crystal  space group  case  method  heat of formation [eV atom⁻¹]  experimental value
tetragonal Au₂Se₂Sr  I4₁/amd  -  r2SCAN  -1.0  -
Sb3Te2  C2/m  -  r2SCAN+D4  -0.1  -
cubic RhSnTi  F-43m  -  r2SCAN  -0.6  -
hexagonal B₅₃SiY₂₇  P-6m2  -  r2SCAN  -0.6  -
orthorhombic HgNi₂Pr₂  Cmmm  -  r2SCAN  -0.4  -
monoclinic GeO₁₆S₁₆Zn₃₁  C2  -  r2SCANh  -1.2  -
trigonal GaP₁₈Sb₁₈Sc₃₅  P3m1  non-spin-polarized  r2SCAN  -1.3  -
orthorhombic Al₃La₅Ni₂  Cmcm  -  r2SCAN  -0.4  -
MgO  Fm-3m  -  HSE06  -2.8  formation enthalpy = -601.49 kJ/mol (periclase, 298 K, calorimetry)
triclinic ordered SiSe₀.₈₇₅S₀.₁₂₅  P-1  -  r2SCAN+D4  0.0  -
hexagonal ordered GaTe₀.₅S₀.₅  P-6m2  -  r2SCAN+rVV10  -0.5  -
orthorhombic BiScZr₂  Cmcm  -  r2SCAN  -0.5  -